* MgIn2GeN4 (Pc): DFT-HSE06 calculated band gap 2.2 eV
* Tb$_4$TeSe$_3$ (#194): r2SCAN+rVV10 density 8.33 g/cm³, energy above competing phases -3 meV/atom, states at Fermi level 0.35 per eV per atom
* YPd$_5$Sb (#123): DFT-r2SCAN magnetic moment 0.0 μB per atom
* Mg$_2$CdO$_3$ (#164): DFT-r2SCAN density 5.51 g/cm³, energy above competing phases 56 meV/atom, cohesive energy 4.52 eV/atom
* PrPd2Cu3 (Imm2), (101) surface plane: RPA, on RPBE's structures adsorption energy of H in the RPA -0.54 eV, adsorption energy of CO in the RPA -0.54 eV, adsorption energy of H less that of CO in the RPA 0.00 eV
* Sr$_3$Ga$_4$O$_9$ (#2): fully quasi-harmonic phonons in HSE06 (with r2SCAN's k-mesh correction) mean linear thermal expansion at 300 K in the full quasi-harmonic approximation by HSE06 7.3 10⁻⁶/K
* SrGaAlS$_4$ (#70): DFT-HSE06 calculated band gap 4.2 eV
* HfCrSi (#62): DFT-r2SCAN magnetic moment 0.0 μB per atom
* Co$_2$ZnSi (#225), (331) slab: DFT-r2SCAN surface energy 2.0 J/m²
* Bi2Ge2S5 (P-3m1): r2SCAN+D4 energy of a vacancy of S in a face 1.54 eV
* Ba$_{15}$ZnZr$_{10}$O$_{35}$ (#82), NSP calculation: DFT-r2SCAN density 6.08 g/cm³, cohesive energy 6.44 eV/atom
* Ag16AlB15Se32 (I-4): DFT-r2SCAN formation energy -0.2 eV per atom
* V$_5$SiC$_2$ (#140), Cl interstitial: DFT-r2SCAN volume that one added Cl atom takes up 17.1 Å³, change of the cell's net moment with one Cl atom added 0.00 μB
* YZrN$_2$ (#166), isolated Ta impurity: DFT-r2SCAN heat of solution of Ta -0.76 eV, heat of solution of Ta at saturation 0.61 eV, change of volume by one atom of Ta -4.3 Å³
* Ba$_2$Sc$_2$O$_5$ (#46): DD-RSH-CAM with spin-orbit coupling calculated excess of the least direct gap over the band gap by DD-RSH-CAM 0.00 eV
* Zr$_4$RhCu (#123), (110) slab: DFT-r2SCAN adsorption energy of H by r2SCAN -1.001 eV